[r2SCAN] CmAg5 (F-43m): CIELAB lightness L* = 83, colour parameter a* = 0.00, CIELAB b* = 8, colour coordinate C* (CIELAB) = 8
[r2SCAN shifted to the HSE06 gap] Mg3MnN3 (Cmcm): n∞ = 2.82, electronic dielectric constant = 7.98, refractive index at a wavelength of 589 nm = 2.61, static electronic birefringence = 0.629, optical birefringence at 589 nm = 0.501, direct absorption edge (α = 1 μm⁻¹) = 1.67 eV
[r2SCAN] TaCoB (Pmmn): NN Co–B separation = 2.10 Å, NN Ta–B separation = 2.39 Å
[r2SCAN] NaPu(CO3)2 (Pmc21): me* = 45.00 m0
[r2SCAN shifted to the HSE06 gap] O2Ti (Pnma): direct absorption edge (α = 1 μm⁻¹) = 4.57 eV, theoretical absorption threshold measured from the band-gap energy = 0.15 eV, direct absorption edge (α = 10 μm⁻¹) = 4.95 eV, α_dir(589 nm) = 0.00 per μm, limiting efficiency of a 0.5-micrometre-thick solar cell based on the direct absorption spectrum = 0.0 %
[r2SCAN] Hf3Si4Ti (Pm): unscreened free-carrier plasma energy ħω_p = 2.73 eV, lowest bare plasma energy over all polarisations = 2.67 eV, lowest plasmon excitation energy = 18.93 eV, percentage of solar radiation absorbed by an opaque slab = 45 %, luminous transmittance T_lum for a 10 nm thin film = 27 %, energy width ΔE of the hyperbolic window = 0.00 eV
[HSE06] CoLa3O6 (Cmc2_1): theoretical band gap Eg = 3.30 eV
[r2SCAN] MoPtV2 (P4/mmm): Drude plasma energy ħΩ_p = 3.54 eV, root mean square (RMS) electron velocity on the Fermi surface = 2.85 ×10⁵ m/s, electrical resistivity times electron MFP = 12.6 ×10⁻¹⁶ Ω m², ħω_p,min = 2.95 eV, maximum plasma frequency = 3.79 eV, best-axis ρλ = 10.8 ×10⁻¹⁶ Ω m²